{"formula": "two-atom system of uncharged Sr and I in free space", "case": "lowest state found, referenced to the free atoms", "xc": "scalar-relativistic PBE0", "remark": "not checked against measurements", "two-body interaction energy at 0.35 Å separation [eV]": 7987.7, "two-body interaction energy at 0.4 Å separation [eV]": 5489.9, "two-body interaction energy at 0.45 Å separation [eV]": 3912.2, "two-body interaction energy at 0.5 Å separation [eV]": 2895.2, "two-body interaction energy at 0.6 Å separation [eV]": 1689.1, "two-body interaction energy at 0.7 Å separation [eV]": 1009.8}
{"formula": "two-atom system of uncharged P and Ba in free space", "case": "lowest state found, referenced to the free atoms", "xc": "scalar-relativistic r2SCAN", "remark": "not checked against measurements", "two-body interaction energy at 2 Å separation [eV]": 0.351, "two-body interaction energy at 2.2 Å separation [eV]": -1.608, "two-body interaction energy at 2.4 Å separation [eV]": -2.344}
{"formula": "an isolated pair of neutral Na and Ti atoms", "case": "lowest electronic state found, relative to the separate atoms", "xc": "scalar-relativistic ωB97M-V", "remark": "not checked against measurements", "two-body interaction energy at 0.125 Å separation [eV]": 11901.9, "two-body interaction energy at 0.15 Å separation [eV]": 8658.0, "two-body interaction energy at 0.2 Å separation [eV]": 4964.9, "two-body interaction energy at 0.25 Å separation [eV]": 3103.8, "two-body interaction energy at 0.3 Å separation [eV]": 2090.5, "two-body interaction energy at 0.35 Å separation [eV]": 1490.3}
{"formula": "an isolated pair of neutral He and Ta atoms", "case": "lowest electronic state found, relative to the separate atoms", "xc": "scalar-relativistic LDA", "remark": "not checked against measurements; lacks spin-orbit coupling, which matters here", "two-body interaction energy at 2 Å separation [eV]": 0.171, "two-body interaction energy at 2.2 Å separation [eV]": 0.122, "two-body interaction energy at 2.4 Å separation [eV]": 0.082, "two-body interaction energy at 2.6 Å separation [eV]": 0.047, "two-body interaction energy at 2.8 Å separation [eV]": 0.020, "two-body interaction energy at 3 Å separation [eV]": 0.003}
{"formula": "two-atom system of uncharged B and K in free space", "case": "lowest state found, referenced to the free atoms", "xc": "scalar-relativistic ωB97M-V", "remark": "not checked against measurements", "two-body interaction energy at 0.07 Å separation [eV]": 12163.4, "two-body interaction energy at 0.1 Å separation [eV]": 7206.5, "two-body interaction energy at 0.125 Å separation [eV]": 5080.1, "two-body interaction energy at 0.15 Å separation [eV]": 3773.1, "two-body interaction energy at 0.2 Å separation [eV]": 2289.8, "two-body interaction energy at 0.25 Å separation [eV]": 1481.6}
{"formula": "two-atom system of uncharged Cl and Ir in free space", "case": "lowest state found, referenced to the free atoms", "xc": "scalar-relativistic PBE0", "remark": "not checked against measurements; lacks spin-orbit coupling, which matters here", "two-body interaction energy at 1.6 Å separation [eV]": 3.305, "two-body interaction energy at 1.8 Å separation [eV]": -1.656, "two-body interaction energy at 2 Å separation [eV]": -3.214}
{"formula": "two-atom system of uncharged B and Hf in free space", "case": "lowest state found, referenced to the free atoms", "xc": "scalar-relativistic Hartree-Fock", "remark": "not checked against measurements; lacks spin-orbit coupling, which matters here", "two-body interaction energy at 1.3 Å separation [eV]": 10.60, "two-body interaction energy at 1.4 Å separation [eV]": 6.878, "two-body interaction energy at 1.5 Å separation [eV]": 4.257, "two-body interaction energy at 1.6 Å separation [eV]": 2.271, "two-body interaction energy at 1.8 Å separation [eV]": -0.202}
{"formula": "an isolated pair of neutral Ne and Ga atoms", "case": "lowest electronic state found, relative to the separate atoms", "xc": "scalar-relativistic ωB97M-V", "remark": "not checked against measurements", "two-body interaction energy at 0.15 Å separation [eV]": 10391.9, "two-body interaction energy at 0.2 Å separation [eV]": 5948.1, "two-body interaction energy at 0.25 Å separation [eV]": 3800.2, "two-body interaction energy at 0.3 Å separation [eV]": 2512.3, "two-body interaction energy at 0.35 Å separation [eV]": 1693.6, "two-body interaction energy at 0.4 Å separation [eV]": 1177.4}
{"formula": "two-atom system of uncharged Se and La in free space", "case": "lowest state found, referenced to the free atoms", "xc": "scalar-relativistic CCSD(T)", "remark": "not checked against measurements", "two-body interaction energy at 0.4 Å separation [eV]": 5180.2, "two-body interaction energy at 0.45 Å separation [eV]": 3659.7, "two-body interaction energy at 0.5 Å separation [eV]": 2678.6, "two-body interaction energy at 0.6 Å separation [eV]": 1540.7, "two-body interaction energy at 0.8 Å separation [eV]": 556.5, "two-body interaction energy at 0.9 Å separation [eV]": 350.3}
{"formula": "an isolated pair of neutral Ca and Tc atoms", "case": "lowest electronic state found, relative to the separate atoms", "xc": "scalar-relativistic PBE0", "remark": "not checked against measurements", "two-body interaction energy at 1.2 Å separation [eV]": 45.26, "two-body interaction energy at 1.3 Å separation [eV]": 28.05, "two-body interaction energy at 1.4 Å separation [eV]": 16.95, "two-body interaction energy at 1.5 Å separation [eV]": 9.907, "two-body interaction energy at 1.6 Å separation [eV]": 5.606, "two-body interaction energy at 1.8 Å separation [eV]": 1.564}
{"formula": "two-atom system of uncharged Y and Cs in free space", "case": "lowest state found, referenced to the free atoms", "xc": "scalar-relativistic r2SCAN", "remark": "not checked against measurements", "two-body interaction energy at 0.8 Å separation [eV]": 632.0, "two-body interaction energy at 0.9 Å separation [eV]": 409.4, "two-body interaction energy at 1 Å separation [eV]": 276.9, "two-body interaction energy at 1.1 Å separation [eV]": 191.8, "two-body interaction energy at 1.2 Å separation [eV]": 134.4, "two-body interaction energy at 1.3 Å separation [eV]": 95.31}
{"formula": "an isolated pair of neutral Mo and I atoms", "case": "lowest electronic state found, relative to the separate atoms", "xc": "scalar-relativistic MP2", "remark": "not checked against measurements", "two-body interaction energy at 0.8 Å separation [eV]": 636.9, "two-body interaction energy at 0.9 Å separation [eV]": 405.2, "two-body interaction energy at 1 Å separation [eV]": 266.8, "two-body interaction energy at 1.1 Å separation [eV]": 178.3, "two-body interaction energy at 1.2 Å separation [eV]": 119.5, "two-body interaction energy at 1.3 Å separation [eV]": 80.25}